With DFT-PBEsol, we obtain for AlCu (space group P4/mmm) (+2.25% (001) biaxial strain) a cell parameter a of 2.881 Å, a lattice parameter c of 3.183 Å, a density of 5.688 g/cm3, a mean NN distance of 2.586 Å, a min. Cu–1NN distance of 2.586 Å and a longest Cu–X distance (X = first-shell neighbor) of 2.881 Å. Measurements on unstrained AlCu (η, C2/m) find a density of 5.31 g/cm³.
With DFT-PBE, we obtain for Sc2InAlGaN5 (space group Cm) (+3% biaxial strain in the (001) plane) a cell parameter a of 10.59 Å, a b lattice parameter of 3.206 Å, a lattice parameter c of 7.703 Å, a density of 5.421 g/cm3, a mean NN distance of 2.119 Å and a min. Ga–1NN distance of 2.024 Å.
With DFT-PBE, we obtain for Bi9CoNd5 (space group P4/n) a cell parameter a of 10.22 Å and a lattice parameter c of 8.963 Å.
With DFT-PBEsol, we obtain for AgCu3Ni2Sn2 (space group Pm) (+2% (001) biaxial strain) a cell parameter a of 5.462 Å, a b lattice parameter of 4.408 Å, a lattice parameter c of 5.420 Å, a density of 9.492 g/cm3, a mean NN distance of 2.605 Å and a min. Ni–1NN distance of 2.604 Å.
Calculations on AlGaMg3O6 (space group R3m) with DFT (r2SCAN) yield a cell parameter a of 3.178 Å, a lattice parameter c of 40.70 Å, a density of 3.716 g/cm3, a mean NN distance of 1.936 Å, a min. Al–1NN distance of 2.045 Å and a longest Al–X distance (X = first-shell neighbor) of 2.048 Å.
Calculations on Al2NP (space group P-6m2) with rev-vdW-DF2 yield a cell parameter a of 3.661 Å, a lattice parameter c of 5.749 Å, a density of 2.462 g/cm3 and a mean NN distance of 2.114 Å.
With DFT-PBEsol, we obtain for SiGe (space group Cm) a cell parameter a of 20.41 Å, a b lattice parameter of 3.932 Å, a lattice parameter c of 6.803 Å, a density of 3.898 g/cm3, a mean NN distance of 2.395 Å and a β (conventional cell) of 109.4 deg.
Calculations on ZrSi2O6 (space group C222) (at 2 GPa) with DFT-PBEsol yield a cell parameter a of 5.157 Å, a b lattice parameter of 9.829 Å, a lattice parameter c of 5.983 Å, a density of 2.666 g/cm3, a mean NN distance of 1.653 Å and an average of the 4 shortest interatomic distances from the Zr site of 1.940 Å.